Calculated properties

compound & system & theory & remark & equilibrium charge state with E$_F$ = E$_{VBM}$ of In$_{0.5}$Ga$_{0.5}$As [e] & favored charge state under n-type-limit conditions, E$_F$ = E$_C$ of In$_{0.5}$Ga$_{0.5}$As [e] \\
\hline
V_As–H complex near the Al$_2$O$_3$/cation-terminated In$_{0.5}$Ga$_{0.5}$As(001) interface & 4.9 Å inside In$_{0.5}$Ga$_{0.5}$As from interface 1, the cation-terminated top In$_{0.5}$Ga$_{0.5}$As (001) surface capped by Al$_2$O$_3$ & HISS & one site in one model; shallow levels aren't counted & 2 & 0.00 \\